Relaxed structures from a DFT study of interstitial Ag at the 90° Shockley partial in Si (Fd-3m)

They can include metastable forms and reference structures, such as a clean host or a free molecule. Learned potentials proposed many of the starting structures, and made any amorphous part.

The defect in the dipole's cell (AgSi576, net moment 1 μB), relaxed in r2SCAN:
577
Lattice="18.8602 -18.9094 0.0129 21.0645 18.9094 -0.0214 0 0 15.3992" pbc="T T T"
Si 19.647 -16.152 0.02
Si 21.834 -15.351 0.021
Si 15.075 -12.994 0.018
Si 21.74 -12.994 0.015
Si 17.296 -12.202 0.019
Si 23.924 -12.166 0.013
Si 10.55 -9.862 0.017
Si 17.262 -9.838 0.014
Si 23.896 -9.826 0.008
Si 19.487 -9.055 0.012
Si 19.516 -6.695 0.011
Si 8.261 -5.886 0.011
Si 15.07 -5.897 0.006
Si 21.742 -5.907 0.007
Si 28.331 -5.946 0.019
Si 28.365 -3.604 0.022
Si 8.186 -3.513 0
Si 15.167 -3.532 0.005
Si 21.844 -3.549 0.007
Si 3.684 -2.761 0.021
Si 17.44 -2.758 0.005
Si 24.076 -2.76 -0.003
Si 17.737 -0.408 0.012
Si 1.095 0.395 0.029
Si 20.26 2.745 0.005
Si 34.016 2.719 0.018
Si 7.343 2.788 0.003
Si 13.746 2.893 0.017
Si 29.323 3.441 0.022
Si 22.51 3.54 0.004
Si 15.955 3.603 0.007
Si 36.229 3.551 0.011
Si 29.365 5.837 0.015
Si 16.017 5.939 0.009
Si 22.619 5.898 0.003
Si 31.611 6.65 -0.003
Si 18.227 6.708 0.003
Si 24.863 6.674 0.006
Si 24.894 9.041 0.003
Si 11.643 9.061 -0.01
Si 18.249 9.054 0.005
Si 13.848 9.825 0.025
Si 20.458 9.843 -0.002
Si 27.129 9.825 0.015
Si 20.425 12.198 -0.006
Si 27.105 12.201 0.002
Si 16.016 12.946 -0.007
Si 22.633 12.99 -0.004
Si 22.541 15.349 -0.007
Si 18.1 16.132 -0.005
Si 30.577 -2.875 0.139
Si 3.358 -0.401 0.081
Si 7.633 0.425 0.073
Si 13.823 12.158 0.057
Si 13.349 0.611 0.263
Si 31.089 -0.629 0.608
Si 11.137 0.615 1.256
Si 33.333 -0.596 1.658
Si 11.72 -3.426 1.807
Si 10.58 2.866 1.761
Si 16.335 -16.146 1.946
Si 18.533 -15.346 1.946
Si 18.426 -12.99 1.941
Si 25.026 -12.962 1.924
Si 13.908 -12.243 1.942
Si 20.632 -12.202 1.938
Si 13.899 -9.855 1.933
Si 20.595 -9.848 1.934
Si 27.186 -9.822 1.907
Si 16.137 -9.058 1.941
Si 22.801 -9.052 1.935
Si 29.404 -9.098 1.926
Si 9.432 -9.042 1.944
Si 29.396 -6.778 1.932
Si 16.168 -6.684 1.942
Si 22.823 -6.704 1.932
Si 9.436 -6.639 1.932
Si 18.413 -5.908 1.938
Si 25.035 -5.928 1.924
Si 11.688 -5.825 1.871
Si 25.113 -3.582 1.924
Si 18.516 -3.545 1.94
Si 33.732 -2.889 1.938
Si 20.765 -2.755 1.93
Si 27.325 -2.825 1.95
Si 14.057 -2.703 1.909
Si 27.51 -0.477 1.87
Si 21.041 -0.404 1.912
Si 23.309 0.387 1.861
Si 37.734 0.405 1.908
Si 23.62 2.735 1.917
Si 4.079 2.758 1.936
Si 16.968 2.754 1.937
Si 32.738 3.411 1.932
Si 19.194 3.544 1.933
Si 25.913 3.487 1.912
Si 6.23 3.605 1.906
Si 12.714 3.728 1.922
Si 32.733 5.827 1.92
Si 19.299 5.899 1.929
Si 25.991 5.864 1.92
Si 12.736 6.036 1.931
Si 14.951 6.738 1.934
Si 21.523 6.694 1.927
Si 8.344 6.765 1.862
Si 28.269 9.026 1.938
Si 14.954 9.066 1.945
Si 21.557 9.053 1.927
Si 17.153 9.846 1.929
Si 23.782 9.842 1.926
Si 17.118 12.189 1.926
Si 23.757 12.207 1.924
Si 19.313 12.978 1.92
Si 25.981 13.005 1.927
Si 19.221 15.326 1.909
Si 21.403 16.139 1.916
Si 21.099 18.499 1.923
Si 31.588 -6.01 2.019
Si 4.836 -3.538 1.95
Si 7.059 -2.709 1.958
Si 14.53 -0.375 2.009
Si 4.485 0.411 2.003
Si 16.747 0.399 1.96
Si 30.354 2.659 2.02
Si 28.252 6.625 1.958
Si 31.559 -3.684 2.082
Si 6.797 -0.342 2.109
Si 29.688 0.325 2.227
Ag 31.909 0.856 3.386
Si 11.235 -0.344 3.463
Si 34.404 0.34 3.713
Si 9.471 3.682 3.696
Si 26.087 -9.075 3.839
Si 12.777 -9.031 3.849
Si 26.086 -6.749 3.849
Si 12.793 -6.632 3.826
Si 24.065 -2.766 3.847
Si 10.66 -2.651 3.755
Si 24.275 -0.412 3.825
Si 36.683 -0.449 3.807
Si 26.484 0.371 3.778
Si 34.019 2.725 3.839
Si 13.687 2.781 3.828
Si 22.524 3.536 3.843
Si 36.246 3.55 3.845
Si 22.631 5.9 3.846
Si 9.452 6.006 3.764
Si 24.877 6.679 3.842
Si 18.238 9.037 3.85
Si 24.912 9.055 3.845
Si 20.416 12.189 3.849
Si 27.148 12.248 3.847
Si 22.622 12.981 3.847
Si 22.522 15.338 3.843
Si 18.132 16.114 3.843
Si 19.653 -16.148 3.873
Si 21.838 -15.345 3.873
Si 15.077 -12.997 3.863
Si 21.736 -12.995 3.864
Si 17.298 -12.208 3.865
Si 23.928 -12.198 3.859
Si 10.549 -9.87 3.865
Si 23.889 -9.856 3.856
Si 17.266 -9.845 3.861
Si 19.49 -9.061 3.859
Si 19.519 -6.702 3.857
Si 28.301 -6.047 3.854
Si 15.054 -5.871 3.865
Si 21.741 -5.909 3.856
Si 8.323 -5.806 3.865
Si 28.315 -3.741 3.863
Si 21.841 -3.555 3.852
Si 34.823 -3.607 3.878
Si 15.127 -3.494 3.87
Si 8.312 -3.391 3.856
Si 3.658 -2.77 3.866
Si 17.419 -2.745 3.866
Si 3.341 -0.409 3.873
Si 17.721 -0.396 3.921
Si 1.11 0.402 3.851
Si 13.431 0.423 3.901
Si 19.991 0.394 3.871
Si 20.273 2.745 3.854
Si 26.98 2.697 3.873
Si 7.298 2.89 3.858
Si 15.903 3.552 3.857
Si 29.359 5.818 3.913
Si 15.994 5.905 3.858
Si 31.612 6.637 3.857
Si 18.209 6.687 3.852
Si 11.644 6.772 3.852
Si 11.639 9.092 3.858
Si 13.857 9.818 3.876
Si 20.447 9.834 3.852
Si 27.151 9.856 3.854
Si 13.841 12.142 3.907
Si 16.022 12.958 3.86
Si 30.447 -2.873 4.018
Si 29.31 3.422 3.98
Si 7.707 0.6 4.125
Si 29.859 -0.632 4.522
Si 9.91 0.605 5.125
Si 27.652 -0.619 5.528
Si 10.447 2.849 5.629
Si 11.71 -3.436 5.74
Si 33.455 -0.432 5.727
Si 37.739 0.4 5.736
Si 8.359 6.746 5.715
Si 16.317 -16.154 5.797
Si 18.521 -15.356 5.8
Si 18.419 -12.998 5.794
Si 25.025 -12.947 5.797
Si 13.945 -12.204 5.788
Si 20.627 -12.209 5.791
Si 20.587 -9.854 5.788
Si 13.916 -9.83 5.772
Si 27.195 -9.831 5.759
Si 22.795 -9.064 5.781
Si 29.4 -9.066 5.793
Si 9.43 -9.048 5.79
Si 16.151 -9.048 5.783
Si 16.179 -6.682 5.779
Si 22.812 -6.719 5.782
Si 29.397 -6.744 5.8
Si 9.434 -6.647 5.787
Si 25.021 -5.95 5.775
Si 31.601 -5.997 5.839
Si 18.423 -5.908 5.781
Si 11.681 -5.833 5.764
Si 4.82 -3.555 5.782
Si 18.527 -3.55 5.779
Si 25.077 -3.616 5.777
Si 27.286 -2.904 5.768
Si 20.775 -2.756 5.778
Si 33.71 -2.798 5.783
Si 7.029 -2.712 5.772
Si 14.017 -2.697 5.818
Si 21.055 -0.407 5.79
Si 4.323 0.405 5.826
Si 16.588 0.406 5.845
Si 23.289 0.4 5.772
Si 16.955 2.748 5.784
Si 23.596 2.748 5.779
Si 4.083 2.769 5.786
Si 19.19 3.537 5.775
Si 25.869 3.523 5.778
Si 32.87 3.517 5.79
Si 6.239 3.627 5.802
Si 12.66 3.582 5.754
Si 12.704 5.927 5.761
Si 19.296 5.896 5.776
Si 25.974 5.889 5.777
Si 32.789 5.888 5.779
Si 14.916 6.695 5.783
Si 21.525 6.684 5.772
Si 28.23 6.662 5.807
Si 14.937 9.035 5.797
Si 21.557 9.045 5.773
Si 28.259 9.047 5.786
Si 17.145 9.815 5.776
Si 23.782 9.829 5.772
Si 17.121 12.158 5.772
Si 23.752 12.195 5.769
Si 19.311 12.976 5.777
Si 25.973 12.99 5.771
Si 19.226 15.33 5.777
Si 21.411 16.142 5.772
Si 21.132 18.508 5.761
Si 31.577 -3.672 5.887
Si 6.53 -0.377 5.885
Si 14.266 -0.336 5.947
Si 30.643 2.673 5.882
Si 31.228 0.357 6.165
Si 9.815 -0.375 7.31
Si 26.756 0.334 7.543
Si 10.408 -2.683 7.597
Si 24.439 -0.413 7.638
Si 34.527 0.378 7.625
Si 9.467 3.673 7.588
Si 9.443 5.996 7.641
Si 19.651 -16.151 7.726
Si 21.837 -15.349 7.724
Si 15.076 -12.995 7.718
Si 21.743 -12.992 7.716
Si 17.297 -12.202 7.719
Si 23.927 -12.163 7.713
Si 10.549 -9.864 7.718
Si 17.263 -9.837 7.714
Si 23.9 -9.822 7.708
Si 12.785 -9.053 7.699
Si 19.488 -9.054 7.712
Si 26.107 -9.04 7.685
Si 12.814 -6.668 7.676
Si 19.517 -6.694 7.712
Si 26.125 -6.701 7.699
Si 8.26 -5.886 7.711
Si 15.069 -5.898 7.706
Si 21.744 -5.905 7.708
Si 28.338 -5.934 7.72
Si 28.381 -3.588 7.727
Si 34.808 -3.638 7.687
Si 8.185 -3.512 7.7
Si 15.166 -3.532 7.705
Si 21.846 -3.546 7.707
Si 3.684 -2.761 7.723
Si 17.439 -2.758 7.704
Si 24.08 -2.756 7.699
Si 17.735 -0.408 7.713
Si 36.734 -0.415 7.674
Si 1.103 0.397 7.745
Si 19.972 0.396 7.694
Si 20.258 2.745 7.705
Si 27.021 2.693 7.664
Si 34.023 2.713 7.72
Si 7.342 2.788 7.703
Si 13.745 2.893 7.716
Si 29.331 3.432 7.739
Si 22.508 3.541 7.704
Si 15.954 3.604 7.705
Si 36.234 3.55 7.71
Si 29.364 5.83 7.719
Si 16.016 5.939 7.708
Si 22.618 5.899 7.703
Si 31.61 6.646 7.701
Si 11.647 6.738 7.682
Si 18.227 6.709 7.702
Si 24.863 6.674 7.705
Si 24.894 9.041 7.703
Si 11.644 9.06 7.689
Si 18.248 9.055 7.704
Si 13.849 9.824 7.722
Si 20.458 9.843 7.7
Si 27.129 9.825 7.713
Si 20.426 12.197 7.701
Si 27.104 12.201 7.702
Si 16.021 12.937 7.689
Si 22.633 12.99 7.697
Si 22.541 15.348 7.697
Si 18.106 16.129 7.692
Si 3.362 -0.401 7.79
Si 7.632 0.425 7.773
Si 13.825 12.158 7.754
Si 30.596 -2.858 7.851
Si 13.349 0.611 7.962
Si 31.139 -0.618 8.367
Si 11.136 0.614 8.955
Si 33.34 -0.609 9.371
Si 11.719 -3.426 9.507
Si 10.581 2.865 9.46
Si 16.33 -16.148 9.647
Si 18.531 -15.346 9.649
Si 18.426 -12.989 9.641
Si 25.027 -12.962 9.624
Si 13.899 -12.256 9.64
Si 20.633 -12.199 9.639
Si 13.893 -9.864 9.631
Si 20.598 -9.844 9.634
Si 27.187 -9.822 9.606
Si 16.133 -9.064 9.641
Si 29.405 -9.098 9.624
Si 9.431 -9.042 9.644
Si 22.806 -9.045 9.634
Si 29.399 -6.779 9.63
Si 16.165 -6.688 9.642
Si 22.832 -6.695 9.631
Si 9.435 -6.638 9.631
Si 18.411 -5.91 9.637
Si 25.047 -5.913 9.624
Si 11.687 -5.825 9.57
Si 25.135 -3.561 9.624
Si 18.514 -3.546 9.64
Si 33.747 -2.899 9.629
Si 20.764 -2.754 9.629
Si 14.056 -2.703 9.608
Si 21.04 -0.403 9.613
Si 27.603 -0.432 9.578
Si 23.31 0.388 9.563
Si 37.718 0.401 9.623
Si 23.619 2.737 9.617
Si 4.082 2.758 9.638
Si 16.966 2.754 9.636
Si 32.733 3.386 9.633
Si 19.192 3.545 9.632
Si 25.912 3.488 9.613
Si 6.232 3.605 9.608
Si 12.714 3.728 9.621
Si 32.722 5.802 9.622
Si 19.297 5.9 9.629
Si 25.989 5.865 9.62
Si 12.736 6.035 9.63
Si 14.951 6.737 9.633
Si 21.522 6.693 9.628
Si 8.344 6.765 9.562
Si 28.267 9.027 9.637
Si 14.954 9.065 9.643
Si 21.557 9.053 9.628
Si 17.153 9.846 9.629
Si 23.782 9.841 9.626
Si 17.117 12.189 9.629
Si 23.757 12.206 9.626
Si 19.31 12.985 9.624
Si 25.98 13.005 9.628
Si 19.212 15.335 9.618
Si 21.398 16.139 9.619
Si 21.089 18.499 9.632
Si 31.592 -6.016 9.718
Si 4.836 -3.538 9.652
Si 27.351 -2.789 9.653
Si 7.059 -2.709 9.658
Si 14.528 -0.375 9.709
Si 4.489 0.412 9.708
Si 16.744 0.4 9.66
Si 30.382 2.645 9.723
Si 28.251 6.627 9.657
Si 31.573 -3.692 9.784
Si 6.799 -0.342 9.811
Si 29.799 0.339 10.01
Si 11.235 -0.344 11.162
Si 34.256 0.337 11.384
Si 9.472 3.681 11.396
Si 26.089 -9.073 11.538
Si 12.776 -9.033 11.548
Si 26.09 -6.746 11.548
Si 12.792 -6.633 11.526
Si 21.843 -3.554 11.55
Si 24.068 -2.763 11.544
Si 10.66 -2.65 11.455
Si 24.288 -0.408 11.521
Si 36.569 -0.419 11.49
Si 26.507 0.367 11.472
Si 33.988 2.704 11.531
Si 13.686 2.781 11.527
Si 22.522 3.536 11.543
Si 36.213 3.531 11.54
Si 22.629 5.899 11.546
Si 9.452 6.005 11.464
Si 24.876 6.679 11.543
Si 24.912 9.055 11.545
Si 20.413 12.191 11.55
Si 27.148 12.25 11.547
Si 22.621 12.981 11.548
Si 22.519 15.338 11.544
Si 18.107 16.143 11.541
Si 19.651 -16.149 11.573
Si 21.836 -15.345 11.573
Si 15.066 -13.012 11.561
Si 21.737 -12.994 11.564
Si 17.29 -12.215 11.563
Si 23.928 -12.197 11.558
Si 10.548 -9.871 11.563
Si 17.263 -9.851 11.56
Si 23.89 -9.854 11.555
Si 19.487 -9.063 11.558
Si 19.518 -6.703 11.556
Si 28.305 -6.045 11.55
Si 15.053 -5.872 11.564
Si 21.742 -5.908 11.554
Si 8.323 -5.805 11.565
Si 28.325 -3.738 11.558
Si 34.815 -3.612 11.583
Si 15.125 -3.495 11.57
Si 8.312 -3.391 11.555
Si 3.656 -2.77 11.567
Si 17.418 -2.745 11.566
Si 3.338 -0.409 11.575
Si 17.718 -0.395 11.62
Si 1.106 0.401 11.553
Si 13.431 0.424 11.601
Si 19.988 0.394 11.57
Si 20.27 2.745 11.553
Si 26.983 2.695 11.573
Si 7.3 2.89 11.558
Si 15.903 3.553 11.557
Si 29.356 5.821 11.612
Si 15.993 5.905 11.558
Si 31.608 6.635 11.554
Si 18.209 6.687 11.553
Si 11.644 6.771 11.551
Si 18.237 9.038 11.552
Si 11.639 9.09 11.557
Si 13.857 9.812 11.576
Si 20.446 9.835 11.552
Si 27.151 9.858 11.554
Si 13.841 12.134 11.606
Si 16.018 12.955 11.563
Si 30.459 -2.874 11.716
Si 29.321 3.421 11.671
Si 7.711 0.6 11.825
Si 29.897 -0.623 12.211
Si 9.912 0.606 12.826
Si 27.687 -0.623 13.216
Si 10.449 2.85 13.329
Si 11.71 -3.436 13.44
Si 33.411 -0.43 13.414
Si 37.694 0.393 13.414
Si 8.358 6.744 13.413
Si 21.103 18.507 13.449
Si 16.301 -16.156 13.492
Si 18.51 -15.359 13.496
Si 18.415 -13 13.492
Si 25.025 -12.948 13.496
Si 13.942 -12.208 13.486
Si 20.624 -12.211 13.49
Si 20.587 -9.855 13.486
Si 13.915 -9.832 13.472
Si 27.193 -9.833 13.458
Si 22.794 -9.064 13.479
Si 29.399 -9.07 13.492
Si 9.43 -9.048 13.49
Si 16.15 -9.05 13.482
Si 16.179 -6.683 13.478
Si 22.812 -6.718 13.48
Si 29.394 -6.749 13.498
Si 9.435 -6.647 13.486
Si 31.599 -6.008 13.538
Si 18.422 -5.909 13.48
Si 25.023 -5.949 13.473
Si 11.681 -5.833 13.464
Si 4.821 -3.556 13.481
Si 18.527 -3.55 13.478
Si 25.08 -3.613 13.474
Si 27.288 -2.904 13.46
Si 20.776 -2.755 13.477
Si 33.698 -2.793 13.485
Si 7.029 -2.712 13.472
Si 14.017 -2.697 13.518
Si 21.055 -0.406 13.486
Si 4.326 0.405 13.523
Si 16.587 0.406 13.545
Si 23.29 0.4 13.465
Si 16.955 2.748 13.484
Si 23.597 2.749 13.478
Si 4.084 2.769 13.484
Si 19.189 3.537 13.476
Si 25.87 3.522 13.477
Si 32.857 3.511 13.486
Si 6.24 3.627 13.501
Si 12.661 3.583 13.455
Si 12.705 5.928 13.462
Si 19.296 5.896 13.476
Si 25.974 5.889 13.478
Si 32.785 5.883 13.475
Si 14.917 6.695 13.484
Si 21.524 6.684 13.472
Si 28.228 6.665 13.505
Si 14.937 9.034 13.499
Si 21.557 9.044 13.472
Si 28.258 9.049 13.485
Si 17.144 9.817 13.478
Si 23.782 9.83 13.472
Si 17.118 12.16 13.476
Si 23.753 12.195 13.469
Si 19.305 12.985 13.473
Si 25.974 12.989 13.471
Si 19.213 15.343 13.47
Si 21.403 16.143 13.47
Si 31.574 -3.687 13.586
Si 6.532 -0.377 13.583
Si 14.265 -0.336 13.647
Si 30.634 2.679 13.576
Si 31.22 0.368 13.844
Si 9.817 -0.376 15.011
Si 26.746 0.328 15.218
Si 10.409 -2.684 15.297
Si 24.433 -0.416 15.332
Si 34.509 0.385 15.304
Si 9.467 3.674 15.288
Si 9.443 5.996 15.341
Si 12.787 -9.052 15.399
Si 26.103 -9.046 15.384
Si 12.815 -6.667 15.376
Si 26.119 -6.709 15.397
Si 34.799 -3.626 15.391
Si 36.717 -0.413 15.373
Si 19.974 0.396 15.393
Si 27.018 2.685 15.362
Si 11.647 6.738 15.382
